Computed values

Calculations on the (101) surface of LaCeNiCu2 in Cmcm with GGA-PBEsol yield a specific surface energy of 1.13 J/m2.

With HSE, we obtain for Sr4IrO6 in R-3c a theoretical band-gap energy of 1.39 eV.